At the r2SCAN meta-GGA level, Mg2NiSi [P6_3/mmc] shows a mean Mg Bader volume of 6.4 Å3, a mean Ni Bader volume of 25.6 Å3 and a mean Si Bader volume of 24.0 Å3. According to r2SCAN meta-GGA, Sc5ZrAl3 [P6_3/mcm] has a mean Sc Bader volume of 13.7 Å3, a mean Zr Bader volume of 21.3 Å3 and a mean Al Bader volume of 33.4 Å3. At the r²SCAN+rVV10 level, SrAl2Br8 [P2/c] shows a mean Sr Bader volume of 19.6 Å3, a mean Al Bader volume of 5.3 Å3 and a mean Br Bader volume of 39.9 Å3. At the r²SCAN+rVV10 level, C22H14O [P-1] shows a mean C Bader volume of 10.8 Å3, a mean H Bader volume of 7.0 Å3 and a mean O Bader volume of 14.3 Å3. According to r2SCAN meta-GGA, Ti2Mn2RhIrGa2 [P-4m2] has a mean Ti Bader volume of 9.8 Å3, a mean Mn Bader volume of 12.5 Å3, a mean Rh Bader volume of 20.0 Å3, a mean Ir Bader volume of 22.5 Å3 and a mean Ga Bader volume of 13.9 Å3. According to r2SCAN meta-GGA, YVS3 [Pnma] has a mean Y Bader volume of 14.1 Å3, a mean V Bader volume of 9.7 Å3 and a mean S Bader volume of 24.2 Å3. According to r²SCAN+rVV10, Ba2AgN [R3m] has a mean Ba Bader volume of 27.9 Å3, a mean Ag Bader volume of 37.5 Å3 and a mean N Bader volume of 19.6 Å3. According to r2SCAN meta-GGA, SrSn(SO4)2 [P-3] has a mean Sr Bader volume of 17.1 Å3, a mean Sn Bader volume of 22.8 Å3, a mean S Bader volume of 3.5 Å3 and a mean O Bader volume of 16.3 Å3. According to r2SCAN meta-GGA, nickel monosilicide (NiSi) [Pmmn] has a mean Ni Bader volume of 11.5 Å3 and a mean Si Bader volume of 11.1 Å3. At the r²SCAN+rVV10 level, C12H10N2O5 [P-1] shows a mean C Bader volume of 9.7 Å3, a mean H Bader volume of 4.9 Å3, a mean O Bader volume of 16.8 Å3 and a mean N Bader volume of 10.0 Å3. According to r²SCAN+rVV10, C24H34CoN2O10 [P-1] has a mean N Bader volume of 12.6 Å3, a mean H Bader volume of 5.6 Å3, a mean Co Bader volume of 9.3 Å3, a mean C Bader volume of 8.8 Å3 and a mean O Bader volume of 16.1 Å3. At the r²SCAN+rVV10 level, C14H15BrO4S [P-1] shows a mean C Bader volume of 9.2 Å3, a mean H Bader volume of 6.4 Å3, a mean O Bader volume of 16.2 Å3, a mean S Bader volume of 16.8 Å3 and a mean Br Bader volume of 35.6 Å3. At the r²SCAN+rVV10 level, C12H10CrO6 [P2_1] shows a mean Cr Bader volume of 9.0 Å3, a mean H Bader volume of 6.2 Å3, a mean C Bader volume of 9.4 Å3 and a mean O Bader volume of 17.4 Å3. At the r2SCAN meta-GGA level, Ba3In2Si3 [Cmcm] shows a mean Ba Bader volume of 30.0 Å3, a mean In Bader volume of 25.9 Å3 and a mean Si Bader volume of 33.4 Å3. At the r2SCAN meta-GGA level, CsCl-type LiAg shows a mean Li Bader volume of 3.4 Å3 and a mean Ag Bader volume of 27.6 Å3. According to r2SCAN meta-GGA, BaPd6Al12 [R-3m] has a mean Ba Bader volume of 26.5 Å3, a mean Pd Bader volume of 29.7 Å3 and a mean Al Bader volume of 10.5 Å3. At the r²SCAN+rVV10 level, C10H16Br6In2P2 [Pm] shows a mean In Bader volume of 19.0 Å3, a mean C Bader volume of 12.3 Å3, a mean P Bader volume of 12.2 Å3, a mean H Bader volume of 6.8 Å3 and a mean Br Bader volume of 42.2 Å3. According to r2SCAN meta-GGA, Y2Fe3Ga9 [Cmcm] has a mean Y Bader volume of 15.3 Å3, a mean Fe Bader volume of 14.3 Å3 and a mean Ga Bader volume of 17.0 Å3. According to r2SCAN meta-GGA, ZrIn5 [P4/mmm] has a mean Zr Bader volume of 18.7 Å3 and a mean In Bader volume of 26.2 Å3. At the r2SCAN meta-GGA level, cobalt phosphosulphide (CoPS) [Pbca] shows a mean Co Bader volume of 9.7 Å3, a mean P Bader volume of 13.9 Å3 and a mean S Bader volume of 16.3 Å3. At the r2SCAN meta-GGA level, La6YMg2 [Fmmm] shows a mean La Bader volume of 36.2 Å3, a mean Y Bader volume of 34.8 Å3 and a mean Mg Bader volume of 30.8 Å3. At the r2SCAN meta-GGA level, Sc2ZnAl3 [Fmmm] shows a mean Sc Bader volume of 12.2 Å3, a mean Zn Bader volume of 23.6 Å3 and a mean Al Bader volume of 19.9 Å3. According to r²SCAN+U, Ba4Bi3NiO12 [Im-3m] has a mean Ba Bader volume of 23.1 Å3, a mean Bi Bader volume of 12.5 Å3, a mean Ni Bader volume of 9.4 Å3 and a mean O Bader volume of 13.8 Å3. According to r²SCAN+U, A-site-ordered perovskite Cu3Mn4ThO12 has a mean Cu Bader volume of 9.8 Å3, a mean Mn Bader volume of 7.0 Å3, a mean Th Bader volume of 15.3 Å3 and a mean O Bader volume of 10.6 Å3.